Simulation summary

As2O8Pb3 (C2/c, #15) | phonons at Γ and the response to a field (r2SCAN) | static permittivity, as AMSET was given it 17.1 | polar phonon's effective energy 34 meV
Sr2Cu2ThSe5 (C2/m) | phonons at Γ and the response to a field (r2SCAN+rVV10) | static permittivity, as AMSET was given it 16.0 | polar phonon's effective energy 19 meV
ordered Mg0.75Zn0.25O (Pm-3m, #221) | phonons at Γ and the response to a field (r2SCAN) | static permittivity, as AMSET was given it 12.3 | polar phonon's effective energy 80 meV
ordered Mg0.5Zn0.5SiP2 (I-4, #82) | phonons at Γ and the response to a field (r2SCAN) | static permittivity, as AMSET was given it 10.7 | polar phonon's effective energy 51 meV
GaP | phonons at Γ and the response to a field (r2SCAN) | static permittivity, as AMSET was given it 11.4 | polar phonon's effective energy 49 meV
ordered MgTe0.25Se0.5S0.25 (P-4m2, #115) | phonons at Γ and the response to a field (r2SCAN) | static permittivity, as AMSET was given it 6.9 | polar phonon's effective energy 43 meV
AgInMg2S4 (Cm, #8) | phonons at Γ and the response to a field (r2SCAN) | static permittivity, as AMSET was given it 8.2 | polar phonon's effective energy 33 meV
CuGeSe7Y3 (P63, #173) | phonons at Γ and the response to a field (r2SCAN+rVV10) | static permittivity, as AMSET was given it 16.4 | polar phonon's effective energy 24 meV
Ag2GeTe4Zn (I-4, #82) | phonons at Γ and the response to a field (r2SCAN+rVV10) | static permittivity, as AMSET was given it 13.7 | polar phonon's effective energy 19 meV
LiSbTeO6 (P-31c) | phonons at Γ and the response to a field (r2SCAN) | static permittivity, as AMSET was given it 12.1 | polar phonon's effective energy 55 meV
Cd2MgS3 (Imm2, #44) | phonons at Γ and the response to a field (r2SCAN+rVV10) | static permittivity, as AMSET was given it 7.8 | polar phonon's effective energy 39 meV
SSiTe (P-1, #2), temperature: 600, bands: hse06, carriers: electrons, doping: 19 | phonons at Γ and the response to a field (r2SCAN+rVV10) | static permittivity, as AMSET was given it 6.9 | polar phonon's effective energy 54 meV
CsTe3YZn (Cmcm, #63) | phonons at Γ and the response to a field (r2SCAN+rVV10) | static permittivity, as AMSET was given it 11.2 | polar phonon's effective energy 17 meV
Mg3Hg2Se5 (I-4m2) | phonons at Γ and the response to a field (r2SCAN+rVV10) | static permittivity, as AMSET was given it 11.5 | polar phonon's effective energy 19 meV
cubic CdS (F-43m, #216) | phonons at Γ and the response to a field (r2SCAN) | static permittivity, as AMSET was given it 9.1 | polar phonon's effective energy 36 meV
AlLa3S6 (Cmc21, #36) | phonons at Γ and the response to a field (r2SCAN) | static permittivity, as AMSET was given it 13.1 | polar phonon's effective energy 35 meV
NaPt2Se3 (P63mc, #186) | phonons at Γ and the response to a field (r2SCAN+rVV10) | static permittivity, as AMSET was given it 13.7 | polar phonon's effective energy 19 meV
HgIn4P4S (I-4, #82), temperature: 900, bands: hse06, carriers: holes, doping: 19 | phonons at Γ and the response to a field (r2SCAN) | static permittivity, as AMSET was given it 14.7 | polar phonon's effective energy 31 meV
AlCuTe2 (I-42d, #122), temperature: 600, bands: hse06, carriers: holes, doping: 19 | phonons at Γ and the response to a field (r2SCAN+rVV10) | static permittivity, as AMSET was given it 10.1 | polar phonon's effective energy 36 meV
AgAl2CuS4 (I-42m, #121) | phonons at Γ and the response to a field (r2SCAN) | static permittivity, as AMSET was given it 7.8 | polar phonon's effective energy 50 meV
CuNaSe2 (P21/c, #14), temperature: 600, bands: hse06, carriers: electrons, doping: 19 | phonons at Γ and the response to a field (r2SCAN+rVV10) | static permittivity, as AMSET was given it 16.2 | polar phonon's effective energy 15 meV
Be2CdSe3 (Cmc21, #36), temperature: 600, bands: hse06, carriers: holes, doping: 19 | phonons at Γ and the response to a field (r2SCAN+rVV10) | static permittivity, as AMSET was given it 8.9 | polar phonon's effective energy 34 meV
Ag2GeIn2S6 (Cc, #9) | phonons at Γ and the response to a field (r2SCAN) | static permittivity, as AMSET was given it 10.2 | polar phonon's effective energy 22 meV
ordered BeSn0.5Si0.5As2 (I-4, #82) | phonons at Γ and the response to a field (r2SCAN) | static permittivity, as AMSET was given it 12.1 | polar phonon's effective energy 35 meV